DFT results

[SevenNet-0+D3(BJ) (machine-learned potential)] Sr2PbZrO6 (space group Fm-3m) (remark: without LO-TO splitting): highest Γ-point phonon frequency = 809 cm-1